Compound, Case, Method, Remark, Difference between the polarities in the two interfaces' mean electron barrier (polarized up minus down) [eV], Energy difference between the polarities (polarized up minus down) [J/m²]
shorted metal-ferroelectric-metal structure of Pca2_1 Hf0.5Zr0.5O2(001) with Ti-terminated TiN(111) as top and bottom electrodes, "8 cation planes thick, ordered alloy, rock-salt TiN strained to fit the film, abrupt single-domain model, polarization counted from cubic fluorite, with Y in place of all the outermost cations and 1/2 O removed for each outermost cation at its top interface", PBEsol on r2SCAN+rVV10 geometries, not checked against measurements, -0.39, -0.53